r2SCAN run on In2TeO6 (P321) finished: calculated energy band gap = 2.0 eV
HSE06 run on RbScO2 (R-3m) finished: calculated energy band gap = 4.9 eV
G0W0 with spin-orbit coupling run on ordered In0.75Al0.25N (#31) finished: calculated energy band gap = 1.8 eV
r2SCAN+rVV10 run on HoAgSeS (#156) (remark: 4f levels left out) finished: calculated energy band gap = 2.2 eV